Simulation summary

We ran r2SCAN+rVV10 on LaSe<sub>2</sub> [I4/mmm] and found that its free-carrier plasma frequency is 4.73 eV, its √⟨v_F²⟩ is 12.1 ×10⁵ m/s, its ρ<sub>0λ</sub> product is 26.6 ×10⁻¹⁶ Ω m², its ω<sub>p</sub>,min is 0.14 eV, its maximum plasma energy ħω_p is 5.79 eV and its ρλ product along the best axis is 17.7 ×10⁻¹⁶ Ω m².
We ran r2SCAN on Mg<sub>4</sub>PdCu<sub>3</sub> [P4/mmm] and found that its free-carrier plasma frequency is 7.68 eV, its √⟨v_F²⟩ is 10.8 ×10⁵ m/s, its ρ<sub>0λ</sub> product is 9.26 ×10⁻¹⁶ Ω m², its ω<sub>p</sub>,min is 7.45 eV, its maximum plasma energy ħω_p is 7.79 eV and its ρλ product along the best axis is 8.99 ×10⁻¹⁶ Ω m².
When Sc<sub>4</sub>AsP<sub>2</sub>Se [P2/m] is calculated with r2SCAN, the free-carrier plasma frequency is 3.88 eV, the √⟨v_F²⟩ is 6.91 ×10⁵ m/s, the ρ<sub>0λ</sub> product is 22.7 ×10⁻¹⁶ Ω m², the ω<sub>p</sub>,min is 3.76 eV, the maximum plasma energy ħω_p is 3.98 eV and the ρλ product along the best axis is 21.8 ×10⁻¹⁶ Ω m².
We ran r2SCAN+rVV10 on Sr<sub>3</sub>Au<sub>4</sub>Sb<sub>4</sub> [Immm] and found that its free-carrier plasma frequency is 3.34 eV, its √⟨v_F²⟩ is 6.41 ×10⁵ m/s, its ρ<sub>0λ</sub> product is 33.0 ×10⁻¹⁶ Ω m², its ω<sub>p</sub>,min is 1.49 eV, its maximum plasma energy ħω_p is 4.29 eV and its ρλ product along the best axis is 20.2 ×10⁻¹⁶ Ω m².